A15 niobium-germanium, Pt_Ge center, 1 in 8 / AM05 (remark: doubtful: it includes the strain energy of another functional's geometry) / substitution energy: -0.4 eV
triclinic Ag2Te2S (P-1), Bi_Te center (next to 3 Ag and 1 Te), 1 in 12 / DFT (PBEsol) / substitution energy: 0.2 eV
Te4O9 (R-3), Se substituting for O (site 2 of 3), 1 in 18 / r2SCAN+D3(BJ) / substitution energy: 3.3 eV
monoclinic Al6N3P2As (Pm), Sn_As center, 1 in 4 / SevenNet-0 (machine-learned potential) / substitution energy: 1.7 eV
monazite-type CaSeO4 (P21/c), N substituting for O (site 4 of 4), 1 in 16 / DFT (PBEsol) / substitution energy: 4.8 eV
monoclinic Ag2HgGeSTe3 (Cm), Br_S center, 1 in 4 / optPBE-vdW (remark: doubtful: it includes the strain energy of another functional's geometry) / substitution energy: -0.1 eV
cubic Li2NiIn (F-43m), Zn_Li center (next to 4 Li and 4 Ni), 1 in 16 / SevenNet-l3i5 (machine-learned potential) / substitution energy: -0.2 eV
AlB2-type yttrium diboride, Nb_Y center, 1 in 18 / HSE06 hybrid DFT (remark: doubtful: it includes the strain energy of another functional's geometry) / substitution energy: -0.7 eV
tetragonal Fe4Al3Si (P4/mmm), Pb_Al center (14-fold site), 1 in 12 / MACE-MPA-0 (machine-learned potential) / substitution energy: 3.5 eV
NiAs-type TiSe (P63/mmc), W substituting for Ti, 1 in 18 / DFT (PBEsol) / substitution energy: 2.9 eV
tetragonal Au5AgZn4 (P4/mmm), Mg_Zn center (8-fold site), 1 in 16 / DFT (PBEsol) / substitution energy: -0.8 eV
SrAlNbO5 (C2/c), Ta substituting for Nb, 1 in 4 / r2SCAN meta-GGA / substitution energy: -0.8 eV
In2Al3P5 (C2), Cd substituting for In, 1 in 6 / HSE06 hybrid DFT (remark: doubtful: it includes the strain energy of another functional's geometry) / substitution energy: 1.7 eV
wurtzite magnesium telluride, Nb_Mg center, 1 in 24 / r2SCAN+D3(BJ) (remark: doubtful: it includes the strain energy of another functional's geometry) / substitution energy: 3.8 eV
rhombohedral Sc3InGaN5 (R3m), Ge_In center, 1 in 4 / r2SCAN+D3(BJ)-ATM+SOC (remark: doubtful: it includes the strain energy of another functional's geometry) / substitution energy: 0.7 eV
Mn2Au3Al (P4mm), Ag substituting for Au (next to 4 Al, 1 Au and 5 Mn), 1 in 12 / PET-OMat-S (machine-learned potential) / substitution energy: 0.7 eV
monoclinic Ti2Pt2Se7Te (Pm), Mo_Pt center (next to 5 Se and 1 Te), 1 in 4 / r2SCAN meta-GGA (remark: doubtful: it includes the strain energy of another functional's geometry) / substitution energy: 0.6 eV
tetragonal dizirconium silicide (I4/mcm), Co_Si center, 1 in 8 / BEEF-vdW / substitution energy: 2.1 eV
rock-salt calcium oxide, Cd_Ca center, 1 in 16 / DFT (PBEsol) / substitution energy: 3.8 eV
rock-salt hafnium carbide (Fm-3m), Sn_Hf center, 1 in 16 / HSE06 hybrid DFT (remark: doubtful: it includes the strain energy of another functional's geometry) / substitution energy: 6.2 eV
Sc6Al2O (Fm-3m), N substituting for O, 1 in 4 / SevenNet-l3i5 (machine-learned potential) / substitution energy: 2.1 eV
cubic FeRh2In (Fm-3m), Ag_Rh center, 1 in 16 / r2SCAN meta-GGA / substitution energy: 1.4 eV
Au7CuIn2Sb2 (Fmmm), Zn substituting for Au (6-fold site), 1 in 14 / r2SCAN meta-GGA (remark: doubtful) / substitution energy: 0.4 eV
orthorhombic Si6CGe5 (C222), Al_Si center (next to 1 C), 1 in 12 / r2SCAN meta-GGA (remark: doubtful) / substitution energy: -0.1 eV